Relaxed structures from a DFT study of an O vacancy holding one H in amorphous In-Y oxide (In:Y = 5:1)

They can include metastable forms and reference structures, such as a clean host or a free molecule. Learned potentials proposed many of the starting structures, and made any amorphous part.

A periodic cell (In50O90Y10), relaxed in r2SCAN:
150
Lattice="12.6432 0 0 0 12.6432 0 0 0 12.6432" pbc="T T T"
O 10.876 9.404 0.041
Y 10.066 3.454 0.072
In 6.994 5.093 0.09
O 9.619 1.275 0.186
In 0.713 5.444 0.226
In 10.302 7.119 0.253
O 6.518 12.635 0.351
O 9.05 5.411 0.547
O 0.055 7.315 0.629
In 3.982 6.072 0.823
O 6.18 6.945 0.767
O 2.317 4.415 1.107
O 2.749 11.955 1.114
In 6.566 1.98 1.168
O 12.034 4.127 1.23
O 8.981 11.633 1.3
O 11.995 1.036 1.377
In 3.449 10.001 1.453
O 4.485 2.12 1.567
In 0.849 2.527 1.602
O 3.672 7.947 1.642
O 7.617 9.364 1.599
O 1.107 9.773 1.664
In 0.564 11.877 1.824
In 9.869 9.877 1.936
O 6.657 4.021 2.077
In 7.043 11.457 2.126
O 10.601 7.834 2.248
O 9.707 3.135 2.334
Y 9.971 0.813 2.474
O 5.001 11.219 2.485
O 7.638 0.96 2.621
In 6.903 7.689 2.567
In 0.27 8.094 2.591
In 3.751 0.367 2.723
O 11.306 11.32 2.71
O 1.65 0.866 2.857
O 4.139 5.492 2.97
In 8.252 4.306 3.382
In 5.136 3.583 3.466
O 0.912 3.326 3.594
Y 11.41 3.921 3.657
O 8.091 6.457 3.712
O 1.608 6.861 3.66
In 3.723 7.561 3.76
O 3.186 9.594 3.756
In 2.288 4.822 3.885
O 5.035 1.49 3.998
O 9.445 9.624 4.088
O 11.311 1.678 4.163
In 10.037 7.498 4.243
O 5.824 8.397 4.176
O 6.883 11.454 4.433
O 12.2 8.669 4.503
In 5.016 10.5 4.531
In 7.046 1.051 4.612
In 0.615 1.207 4.631
O 11.518 5.98 4.736
In 11.339 10.594 4.705
O 6.886 3.386 4.763
O 3.459 12.231 4.822
O 9.569 3.923 4.934
O 0.351 11.781 4.946
O 3.756 3.641 5.036
O 9.058 0.381 5.062
Y 2.078 10.577 5.416
O 4.273 6.805 5.686
In 0.498 7.051 5.755
In 8.463 10.966 5.762
O 1.759 5.284 5.887
Y 3.85 1.498 5.986
In 10.192 1.92 6.011
Y 6.871 7.285 5.978
O 9.251 6.854 6.108
O 11.802 3.51 6.197
O 1.506 1.559 6.439
O 4.232 10.081 6.439
O 6.304 1.376 6.521
In 10.354 5.073 6.506
O 1.743 8.562 6.526
O 7.907 9.145 6.649
O 10.425 10.49 6.59
In 3.974 5.002 6.76
In 7.021 3.356 6.93
O 6.219 5.266 7.113
In 1.07 3.715 7.162
In 3.74 8.104 7.274
O 9.031 3.059 7.481
In 9.821 8.368 7.478
O 1.799 11.357 7.51
O 11.859 7.736 7.58
O 3.245 3.233 7.662
O 5.806 8.076 7.718
O 10.907 0.948 7.836
O 8.046 11.689 7.827
O 4.311 0.464 7.948
In 0.548 0.402 8.132
In 3.735 11.123 8.219
In 6.515 0.371 8.386
O 1.213 5.562 8.422
Y 0.683 9.45 8.419
In 10.182 11.665 8.495
O 10.707 5.131 8.567
O 4.02 6.21 8.64
O 0.165 2.643 8.708
O 8.249 7.186 8.718
O 5.978 2.646 8.834
Y 7.146 9.517 8.81
O 3.014 9.218 8.931
O 12.21 11.296 8.904
In 10.716 2.894 9.016
In 6.142 6.439 9.089
O 9.507 9.664 9.089
In 3.843 1.95 9.337
O 5.539 11.102 9.314
In 12.259 6.378 9.474
O 1.823 0.818 9.819
In 2.61 5.446 9.993
In 9.132 5.824 10.046
O 0.349 8.265 10.22
O 7.265 0.765 10.334
In 7.355 2.932 10.332
O 9.334 3.616 10.416
O 5.891 8.16 10.404
O 3.058 3.45 10.545
O 7.106 5.182 10.49
In 0.948 2.709 10.645
O 10.076 11.886 10.782
O 0.717 4.84 10.933
Y 3.758 8.654 10.899
O 11.58 2.301 11.105
O 10.884 6.226 11.096
In 9.596 9.764 11.118
O 4.185 0.715 11.174
O 7.563 10.536 11.212
In 5.547 11.752 11.355
O 2.396 10.246 11.515
O 2.95 6.734 11.646
O 8.698 7.926 11.72
In 2.266 12.406 11.678
In 8.38 12.518 11.914
In 11.408 0.435 11.979
Y 0.424 9.373 12.11
In 6.802 8.73 12.249
O 0.264 11.705 12.28
O 7.557 3.043 12.382
O 4.957 4.562 12.438
O 4.971 9.945 12.393
O 1.761 1.863 12.477
In 3.595 2.992 12.554

A periodic cell (HIn50O89Y10, charge +1), relaxed in r2SCAN:
150
Lattice="12.6432 0 0 0 12.6432 0 0 0 12.6432" pbc="T T T"
O 9.608 1.222 0.139
Y 10.025 3.389 0.068
In 6.928 5.084 0.118
O 10.718 9.27 0.134
In 0.63 5.516 0.246
In 10.125 7.057 0.35
O 6.418 12.564 0.285
O 8.977 5.319 0.576
In 3.907 6.058 0.806
O 6.146 6.952 0.921
O 12.616 7.342 0.939
O 2.85 11.961 0.999
In 6.529 1.928 1.112
O 2.274 4.484 1.067
O 12.008 4.127 1.206
O 12.031 1.017 1.28
O 8.963 11.632 1.301
O 1.301 9.823 1.527
O 4.457 2.156 1.584
In 0.849 2.563 1.561
O 7.544 9.415 1.579
In 3.527 9.985 1.584
O 3.239 7.811 1.777
In 0.624 11.906 1.756
In 9.793 9.883 1.997
O 6.659 3.928 2.051
In 7.013 11.455 2.116
O 9.729 3.085 2.344
O 9.672 7.664 2.324
Y 9.979 0.791 2.427
O 7.613 0.92 2.572
In 7.342 7.64 2.6
O 4.984 11.189 2.58
O 11.367 11.303 2.608
In 3.769 0.373 2.697
In 1.087 8.099 2.68
O 1.68 0.868 2.781
O 4.157 5.467 2.968
In 8.243 4.249 3.377
In 5.194 3.509 3.458
H 1.517 6.486 3.467
O 0.957 3.307 3.575
Y 11.444 3.912 3.674
In 4.186 7.497 3.73
O 3.175 9.394 3.829
In 2.373 4.749 3.87
O 5.061 1.423 4.002
O 7.604 6.175 3.964
O 11.368 1.669 4.123
O 6.004 8.492 4.134
O 9.585 9.666 4.138
O 12.346 8.698 4.172
In 10.475 7.592 4.273
O 6.95 11.441 4.443
In 7.086 1.012 4.604
In 0.673 1.187 4.582
In 5.084 10.507 4.639
In 11.458 10.611 4.637
O 6.955 3.246 4.762
O 0.47 11.759 4.848
O 3.472 12.186 4.798
O 9.63 4 4.892
O 11.754 6.006 4.923
O 9.124 0.393 5.026
O 3.824 3.592 5.019
Y 2.143 10.556 5.5
O 4.325 6.809 5.681
In 8.568 10.984 5.762
O 1.887 5.244 5.853
Y 3.905 1.424 6.004
In 10.261 1.909 5.997
O 9.402 6.942 5.992
Y 7.001 7.241 5.959
O 11.836 3.512 6.146
In 0.56 6.825 6.345
O 1.52 1.534 6.417
O 6.323 1.315 6.533
In 10.336 5.067 6.529
O 1.704 8.538 6.542
O 4.236 10.152 6.536
O 7.942 9.179 6.639
O 10.558 10.482 6.585
In 4.073 4.981 6.731
In 7.051 3.312 6.917
In 1.12 3.642 7.078
O 6.264 5.239 7.093
In 3.783 8.143 7.244
O 9.103 3.12 7.428
In 9.814 8.408 7.472
O 3.246 3.254 7.616
O 1.783 11.367 7.554
O 5.835 8.07 7.7
O 10.948 0.965 7.844
O 11.844 7.835 7.77
O 8.131 11.704 7.803
O 4.294 0.488 8.013
In 0.547 0.441 8.151
O 1.116 5.771 8.296
In 6.549 0.354 8.408
Y 0.674 9.527 8.488
In 3.662 11.179 8.488
In 10.198 11.665 8.534
O 10.707 5.21 8.585
O 4.015 6.2 8.584
O 8.252 7.163 8.643
O 0.146 2.783 8.681
O 6.001 2.705 8.802
Y 7.134 9.55 8.775
O 2.951 9.125 8.899
In 10.705 2.935 9.019
O 12.219 11.369 9.001
In 6.137 6.442 9.065
O 9.498 9.653 9.116
In 3.885 2.082 9.315
O 5.658 11.184 9.314
In 12.216 6.465 9.562
O 1.825 0.979 9.779
In 2.57 5.575 9.944
In 9.108 5.886 10.078
O 7.514 0.86 10.208
In 7.38 2.977 10.308
O 9.358 3.7 10.43
O 5.814 8.169 10.399
O 0.449 8.377 10.372
O 2.987 3.592 10.487
O 7.087 5.219 10.5
In 0.926 2.829 10.61
O 3.277 11.032 10.706
Y 3.76 8.711 10.845
O 0.677 5.005 10.896
O 10.072 11.768 10.852
O 11.585 2.27 11.066
O 4.282 1.105 11.247
O 10.86 6.362 11.165
In 9.468 9.686 11.152
O 7.488 10.475 11.258
In 5.263 11.714 11.385
O 2.936 6.832 11.632
In 2.281 12.625 11.629
O 8.575 7.824 11.701
In 11.418 0.378 11.922
In 8.31 12.477 11.867
O 0.364 11.618 12.195
In 6.708 8.677 12.303
Y 0.163 9.296 12.277
O 1.745 1.955 12.433
O 7.522 3.027 12.358
O 4.918 4.603 12.408
In 3.658 2.957 12.452
O 4.838 9.794 12.537

A periodic cell (HIn50O89Y10, charge +1), relaxed in HSE06:
150
Lattice="12.6432 0 0 0 12.6432 0 0 0 12.6432" pbc="T T T"
O 9.608 1.216 0.142
Y 10.012 3.378 0.073
In 6.922 5.082 0.115
O 10.711 9.275 0.126
In 0.608 5.488 0.259
In 10.067 7.071 0.315
O 6.425 12.576 0.277
O 8.977 5.309 0.518
In 3.889 6.064 0.81
O 6.172 6.955 0.918
O 0.01 7.332 0.92
O 2.279 4.505 1.026
O 2.84 11.963 1.006
In 6.52 1.931 1.123
O 12.004 4.095 1.2
O 12.027 0.998 1.275
O 8.962 11.632 1.326
O 1.313 9.813 1.513
O 4.455 2.146 1.575
In 0.835 2.537 1.564
O 7.529 9.423 1.603
In 3.531 9.992 1.588
In 0.622 11.891 1.729
O 3.256 7.817 1.794
In 9.793 9.881 1.995
O 6.661 3.924 2.069
In 7.01 11.463 2.109
O 9.728 3.085 2.349
O 9.677 7.662 2.303
Y 9.975 0.788 2.421
O 7.599 0.918 2.577
In 7.326 7.644 2.605
O 4.983 11.204 2.58
O 11.383 11.295 2.61
In 3.759 0.377 2.705
In 1.08 8.088 2.654
O 1.658 0.837 2.793
O 4.13 5.46 2.983
In 8.241 4.245 3.392
O 0.968 3.312 3.55
In 5.195 3.515 3.47
H 1.548 6.515 3.501
Y 11.449 3.879 3.691
In 4.162 7.493 3.75
O 3.198 9.414 3.839
In 2.373 4.742 3.914
O 5.048 1.435 4.004
O 7.636 6.186 3.959
O 11.369 1.652 4.129
O 5.988 8.46 4.149
O 12.323 8.682 4.113
O 9.592 9.659 4.123
In 10.475 7.577 4.253
O 6.941 11.437 4.452
In 7.072 1.008 4.606
In 0.657 1.132 4.587
In 5.084 10.496 4.628
In 11.464 10.578 4.625
O 6.961 3.237 4.766
O 3.472 12.198 4.806
O 9.641 4.026 4.885
O 0.453 11.726 4.917
O 9.103 0.409 5.039
O 3.839 3.601 5.037
O 11.764 6.016 4.952
Y 2.167 10.562 5.519
O 4.24 6.799 5.694
In 8.563 10.982 5.755
O 1.853 5.21 5.883
Y 3.911 1.426 6.012
In 10.256 1.898 6.005
O 9.422 6.958 5.989
Y 7.036 7.235 5.969
O 11.827 3.491 6.14
O 1.505 1.516 6.409
In 0.573 6.822 6.381
O 6.318 1.321 6.535
In 10.361 5.077 6.513
O 1.695 8.547 6.547
O 4.247 10.151 6.531
O 7.944 9.179 6.642
O 10.534 10.477 6.562
In 4.076 4.976 6.756
In 7.055 3.31 6.917
In 1.115 3.599 7.064
O 6.263 5.231 7.077
In 3.793 8.149 7.245
O 9.101 3.106 7.413
In 9.821 8.424 7.468
O 3.243 3.241 7.614
O 1.808 11.362 7.576
O 5.843 8.055 7.687
O 10.961 0.967 7.848
O 11.84 7.847 7.781
O 8.141 11.719 7.791
O 4.298 0.497 8.025
In 0.555 0.416 8.157
O 1.131 5.833 8.333
In 6.558 0.355 8.401
Y 0.695 9.519 8.491
In 3.684 11.183 8.49
In 10.198 11.657 8.512
O 10.717 5.201 8.565
O 4.034 6.18 8.597
O 8.255 7.142 8.627
O 0.147 2.815 8.688
O 6.013 2.711 8.804
Y 7.134 9.542 8.765
O 2.975 9.128 8.899
In 10.712 2.93 9.003
O 12.209 11.348 8.951
In 6.142 6.448 9.067
O 9.477 9.658 9.115
In 3.89 2.092 9.318
O 5.676 11.188 9.302
In 12.214 6.482 9.57
O 1.796 0.981 9.791
In 2.574 5.589 9.958
In 9.113 5.845 10.029
O 7.486 0.857 10.215
In 7.377 2.969 10.315
O 9.356 3.674 10.408
O 5.836 8.192 10.389
O 0.443 8.401 10.377
O 2.979 3.598 10.486
O 7.096 5.218 10.489
In 0.923 2.839 10.612
O 3.31 11.058 10.702
Y 3.792 8.73 10.839
O 10.073 11.78 10.849
O 0.673 5.019 10.909
O 11.591 2.264 11.065
O 10.818 6.408 11.123
In 9.46 9.709 11.148
O 4.269 1.118 11.242
O 7.489 10.502 11.28
In 5.281 11.734 11.372
O 2.997 6.854 11.607
In 2.292 12.634 11.629
O 8.554 7.879 11.713
In 11.419 0.381 11.918
In 8.312 12.488 11.863
O 0.366 11.621 12.183
In 6.703 8.699 12.315
Y 0.153 9.284 12.281
O 1.743 1.964 12.44
O 7.5 3.024 12.359
O 4.916 4.606 12.441
In 3.647 2.973 12.459
O 4.837 9.803 12.541

A periodic cell (In50O90Y10), relaxed in HSE06:
150
Lattice="12.6432 0 0 0 12.6432 0 0 0 12.6432" pbc="T T T"
O 10.883 9.419 0.028
Y 10.054 3.428 0.076
In 6.999 5.092 0.089
O 9.619 1.262 0.191
In 0.679 5.417 0.244
In 10.287 7.127 0.225
O 6.527 12.637 0.332
O 9.066 5.397 0.472
O 0.052 7.295 0.627
In 3.98 6.102 0.831
O 6.212 6.947 0.784
O 2.333 4.498 1.097
O 2.736 11.943 1.13
In 6.544 1.978 1.167
O 12.031 4.082 1.223
O 8.979 11.633 1.321
O 11.979 0.994 1.38
O 4.472 2.095 1.529
In 3.456 10.004 1.454
In 0.811 2.48 1.616
O 7.594 9.378 1.615
O 3.704 7.962 1.668
O 1.105 9.752 1.659
In 0.554 11.847 1.813
In 9.869 9.877 1.931
O 6.659 4.005 2.092
In 7.036 11.467 2.114
O 10.584 7.832 2.219
O 9.713 3.134 2.342
Y 9.959 0.808 2.475
O 4.999 11.235 2.487
O 7.615 0.961 2.62
In 6.913 7.698 2.58
In 0.268 8.079 2.577
In 3.737 0.374 2.726
O 11.314 11.299 2.72
O 1.623 0.833 2.871
O 4.127 5.49 2.991
In 8.255 4.29 3.391
In 5.149 3.61 3.498
O 0.925 3.332 3.566
Y 11.418 3.899 3.683
O 8.11 6.444 3.684
O 1.609 6.865 3.66
In 3.722 7.561 3.775
O 3.2 9.595 3.774
In 2.284 4.827 3.912
O 5.013 1.522 3.989
O 9.453 9.607 4.078
O 11.314 1.665 4.174
In 10.04 7.485 4.22
O 5.831 8.373 4.191
O 6.879 11.452 4.438
O 12.177 8.635 4.476
In 5.024 10.493 4.522
In 7.022 1.05 4.609
In 0.599 1.156 4.644
O 11.514 5.972 4.73
In 11.344 10.558 4.701
O 6.893 3.386 4.772
O 3.47 12.247 4.825
O 9.576 3.923 4.933
O 0.348 11.738 4.974
O 9.031 0.404 5.065
O 3.764 3.662 5.061
Y 2.11 10.596 5.434
O 4.233 6.806 5.705
In 0.497 7.065 5.737
In 8.458 10.97 5.76
O 1.724 5.285 5.896
Y 3.844 1.513 5.994
In 10.176 1.923 6.014
Y 6.886 7.29 6.002
O 9.265 6.867 6.098
O 11.796 3.509 6.201
O 1.492 1.553 6.434
O 4.247 10.086 6.432
O 6.296 1.385 6.518
In 10.359 5.079 6.491
O 1.736 8.576 6.523
O 10.406 10.493 6.569
O 7.907 9.151 6.656
In 3.975 5.005 6.786
In 7.016 3.355 6.935
O 6.216 5.26 7.113
In 1.058 3.719 7.175
In 3.746 8.116 7.272
O 9.02 3.063 7.471
In 9.82 8.376 7.475
O 1.827 11.367 7.527
O 11.857 7.751 7.577
O 3.233 3.232 7.672
O 5.81 8.07 7.72
O 10.892 0.96 7.836
O 8.055 11.706 7.812
O 4.313 0.477 7.948
In 0.559 0.407 8.143
In 3.767 11.131 8.207
In 6.525 0.38 8.383
Y 0.7 9.466 8.41
O 10.717 5.126 8.545
O 1.217 5.548 8.456
In 10.18 11.668 8.478
O 0.16 2.646 8.716
O 4.028 6.2 8.65
O 8.254 7.173 8.712
O 5.986 2.638 8.844
Y 7.153 9.513 8.807
O 3.036 9.233 8.92
O 12.205 11.305 8.852
In 10.717 2.89 8.999
In 6.144 6.446 9.099
O 9.503 9.671 9.087
In 3.835 1.938 9.35
O 5.569 11.105 9.287
In 12.264 6.407 9.452
O 1.794 0.833 9.846
In 2.618 5.443 10.012
In 9.143 5.79 10.009
O 0.367 8.288 10.201
O 7.297 0.774 10.315
In 7.363 2.929 10.333
O 9.342 3.603 10.401
O 5.905 8.171 10.403
O 7.118 5.182 10.481
O 3.071 3.441 10.563
In 0.941 2.713 10.656
O 10.079 11.886 10.784
Y 3.768 8.669 10.886
O 0.728 4.836 10.957
O 10.865 6.31 11.033
O 4.169 0.609 11.109
O 11.583 2.287 11.116
In 9.594 9.775 11.115
O 7.563 10.548 11.221
In 5.568 11.724 11.343
O 2.395 10.229 11.536
O 3.006 6.756 11.619
In 2.271 12.393 11.686
O 8.692 7.977 11.756
In 8.382 12.525 11.906
In 11.407 0.425 11.978
Y 0.427 9.361 12.107
In 6.799 8.734 12.26
O 0.271 11.706 12.272
O 7.534 3.038 12.381
O 4.973 9.94 12.388
O 1.765 1.895 12.503
O 4.961 4.59 12.473
In 3.557 3.073 12.6

A periodic cell (In50O90Y10), relaxed in r2SCAN:
150
Lattice="12.6432 0 0 0 12.6432 0 0 0 12.6432" pbc="T T T"
O 9.573 1.205 0.136
Y 10.018 3.362 0.051
In 6.931 5.089 0.083
O 10.72 9.327 0.068
In 0.631 5.489 0.277
In 10.135 7.077 0.26
O 6.403 12.59 0.259
O 9.012 5.318 0.418
In 3.915 6.074 0.838
O 6.133 6.944 0.874
O 12.53 7.324 0.862
O 2.798 11.959 1.009
In 6.502 1.951 1.107
O 2.268 4.475 1.092
O 11.985 4.103 1.223
O 11.989 0.994 1.284
O 8.933 11.637 1.299
O 1.232 9.821 1.463
O 4.436 2.162 1.581
In 0.824 2.541 1.581
O 7.453 9.446 1.569
In 3.505 9.993 1.578
O 3.251 7.864 1.713
In 0.582 11.892 1.749
O 6.657 3.972 2.05
In 9.747 9.873 1.951
In 6.98 11.484 2.096
O 9.642 7.725 2.184
O 9.688 3.082 2.325
Y 9.942 0.78 2.432
O 7.578 0.943 2.57
In 7.196 7.668 2.571
In 0.883 8.135 2.584
O 4.961 11.244 2.554
O 11.337 11.243 2.604
In 3.731 0.391 2.712
O 1.631 0.852 2.795
O 4.157 5.453 2.968
In 8.227 4.244 3.393
In 5.149 3.55 3.451
O 0.926 3.303 3.58
Y 11.407 3.88 3.651
O 1.747 6.808 3.846
In 3.889 7.498 3.779
O 3.183 9.537 3.789
In 2.331 4.76 3.918
O 7.912 6.3 3.905
O 5.028 1.472 3.998
O 11.334 1.635 4.119
O 5.88 8.402 4.114
O 9.488 9.636 4.104
In 10.157 7.48 4.195
O 12.19 8.573 4.218
O 6.903 11.443 4.429
In 7.035 1.027 4.598
In 0.634 1.168 4.608
In 5.059 10.474 4.596
In 11.404 10.526 4.624
O 11.563 5.942 4.721
O 6.896 3.305 4.763
O 0.4 11.722 4.834
O 3.437 12.265 4.803
O 9.58 3.894 4.919
O 9.067 0.39 5.003
O 3.8 3.626 5.054
Y 2.147 10.633 5.488
O 4.321 6.804 5.714
In 0.536 7.018 5.744
In 8.521 10.969 5.733
O 1.785 5.244 5.921
Y 3.864 1.477 6.018
In 10.202 1.905 5.985
Y 6.918 7.247 5.956
O 9.338 6.885 6.062
O 11.802 3.498 6.156
O 1.481 1.545 6.431
O 6.296 1.34 6.526
In 10.344 5.053 6.495
O 1.7 8.594 6.469
O 4.235 10.169 6.516
O 7.918 9.153 6.607
O 10.508 10.464 6.556
In 3.987 5.004 6.782
In 7.008 3.335 6.922
O 6.232 5.258 7.099
In 1.058 3.709 7.156
In 3.75 8.153 7.232
In 9.821 8.388 7.45
O 9.038 3.078 7.459
O 1.77 11.384 7.549
O 3.218 3.242 7.639
O 11.873 7.775 7.602
O 5.806 8.09 7.694
O 10.899 0.947 7.818
O 8.087 11.687 7.776
O 4.276 0.495 8.012
In 0.522 0.444 8.152
In 6.523 0.36 8.39
O 1.185 5.611 8.424
Y 0.652 9.491 8.391
In 3.644 11.184 8.48
In 10.171 11.659 8.498
O 10.686 5.172 8.555
O 4.009 6.214 8.633
O 0.095 2.714 8.693
O 8.21 7.196 8.666
Y 7.117 9.551 8.746
O 5.965 2.711 8.808
O 2.931 9.135 8.872
O 12.192 11.34 8.947
In 10.661 2.909 9
In 6.114 6.457 9.068
O 9.487 9.652 9.074
In 3.857 2.076 9.328
O 5.637 11.191 9.305
In 12.237 6.446 9.441
O 1.8 0.977 9.79
In 2.558 5.555 10.007
In 9.102 5.879 10.036
O 7.521 0.874 10.168
In 7.37 2.984 10.287
O 0.479 8.38 10.284
O 9.35 3.702 10.426
O 5.769 8.183 10.393
O 2.96 3.571 10.519
O 7.078 5.216 10.479
In 0.883 2.828 10.622
O 3.24 11.027 10.695
Y 3.711 8.705 10.833
O 10.044 11.774 10.815
O 0.597 4.958 10.959
O 10.832 6.572 10.995
O 11.544 2.25 11.075
In 9.443 9.685 11.107
O 7.468 10.497 11.227
O 4.257 1.093 11.255
In 5.234 11.713 11.374
In 2.26 12.627 11.631
O 2.901 6.828 11.661
O 8.529 7.868 11.708
In 8.282 12.482 11.835
In 11.382 0.361 11.916
Y 0.141 9.317 12.168
O 0.338 11.625 12.166
O 7.5 3.024 12.343
In 6.672 8.707 12.28
O 1.714 1.948 12.449
O 4.904 4.609 12.413
In 3.624 2.973 12.471
O 4.81 9.821 12.508

A periodic cell (HIn50O89Y10, charge -1), relaxed in r2SCAN:
150
Lattice="12.6432 0 0 0 12.6432 0 0 0 12.6432" pbc="T T T"
Y 10.033 3.437 0.024
In 6.989 5.1 0.1
O 10.806 9.362 0.064
O 9.605 1.284 0.184
In 0.644 5.452 0.218
O 6.447 0.021 0.345
In 10.165 7.114 0.265
O 9.02 5.355 0.535
O 12.494 7.266 0.746
In 3.986 6.021 0.804
O 6.218 6.94 0.854
O 2.303 4.439 1.032
O 12.034 4.003 1.086
O 2.675 11.875 1.142
In 6.552 2.002 1.165
O 8.927 11.686 1.268
O 11.999 1.017 1.404
O 7.378 9.521 1.52
O 4.46 2.117 1.57
In 0.865 2.494 1.575
In 3.412 9.939 1.575
O 3.608 7.865 1.662
O 1.124 9.618 1.763
In 9.761 9.944 1.916
In 0.55 11.831 1.933
O 6.696 3.995 2.108
O 9.515 7.855 2.129
In 6.97 11.516 2.124
O 9.682 3.133 2.338
Y 9.955 0.821 2.475
In 7.293 7.725 2.534
O 4.935 11.205 2.52
O 7.613 0.964 2.614
In 3.735 0.35 2.72
O 11.242 11.325 2.658
In 0.396 7.778 2.753
O 1.684 0.914 2.853
O 4.156 5.439 2.969
H 1.761 6.65 3.347
O 11.585 6.175 3.36
O 0.94 3.378 3.537
In 5.206 3.528 3.479
Y 11.43 3.989 3.472
In 8.299 4.324 3.452
In 4.136 7.511 3.706
O 3.247 9.423 3.841
In 2.364 4.784 3.919
O 7.906 6.348 3.933
O 5.054 1.438 3.989
O 11.325 1.662 4.124
In 10.177 7.533 4.131
O 6.021 8.449 4.134
O 9.438 9.715 4.094
O 12.125 8.665 4.406
O 6.884 11.476 4.443
In 7.072 1.038 4.631
In 0.613 1.221 4.619
In 5.049 10.482 4.561
In 11.354 10.605 4.658
O 0.455 11.723 4.666
O 6.99 3.3 4.784
O 3.45 12.161 4.824
O 9.09 0.416 5.037
O 3.836 3.584 5.033
O 9.747 4.135 4.971
Y 2.068 10.478 5.435
O 4.374 6.79 5.656
In 8.5 10.995 5.747
O 1.957 5.27 5.9
Y 3.869 1.433 5.971
In 10.247 1.989 5.966
O 9.491 7.002 6.027
Y 7.036 7.262 5.983
O 11.943 3.46 6.108
O 1.535 1.501 6.421
O 4.227 10.067 6.446
O 6.259 1.361 6.522
In 10.785 5.272 6.452
In 0.452 6.859 6.462
O 10.482 10.544 6.587
In 4.074 4.966 6.742
O 1.709 8.513 6.658
O 7.928 9.191 6.666
In 7.062 3.32 6.949
In 1.151 3.665 7.122
O 6.262 5.23 7.114
In 3.775 8.079 7.243
O 9.009 2.844 7.508
In 9.858 8.474 7.494
O 1.763 11.34 7.501
O 3.252 3.221 7.656
O 5.828 8.059 7.694
O 10.998 0.928 7.788
O 8.065 11.736 7.804
O 4.279 0.46 7.954
In 0.533 0.404 8.147
O 11.808 8.002 8.101
In 3.728 11.126 8.209
In 6.516 0.381 8.388
O 1.147 5.694 8.368
In 10.189 11.688 8.516
O 10.714 5.102 8.568
O 4.012 6.181 8.6
O 8.235 7.159 8.623
O 0.18 2.709 8.691
Y 0.777 9.523 8.685
O 5.945 2.644 8.834
Y 7.109 9.536 8.799
O 3.1 9.213 8.908
In 10.705 2.887 8.976
O 12.205 11.325 9.028
In 6.124 6.461 9.091
O 9.415 9.726 9.116
In 3.813 1.946 9.338
O 5.539 11.144 9.296
In 12.23 6.423 9.617
O 1.8 0.833 9.815
In 2.578 5.474 9.96
In 9.115 5.794 9.953
O 7.246 0.785 10.334
In 7.328 2.943 10.323
O 9.314 3.604 10.386
O 0.611 8.153 10.448
O 5.791 8.173 10.402
O 3.02 3.472 10.527
O 7.091 5.194 10.475
In 0.915 2.716 10.64
O 10.033 11.878 10.819
O 0.687 4.873 10.902
Y 3.628 8.661 10.918
O 11.558 2.236 11.052
O 10.795 6.225 11.124
O 4.14 0.73 11.193
In 9.499 9.776 11.15
O 7.463 10.561 11.226
O 2.218 10.31 11.281
In 5.49 11.746 11.358
O 2.978 6.681 11.649
O 8.584 7.948 11.688
In 2.2 12.389 11.687
In 8.33 12.543 11.919
In 11.388 0.405 12.019
In 6.675 8.734 12.261
Y 0.367 9.357 12.26
O 1.752 1.84 12.448
O 7.541 3.04 12.367
O 4.979 4.511 12.446
O 4.798 9.957 12.383
O 0.212 11.66 12.389
In 3.59 2.962 12.522
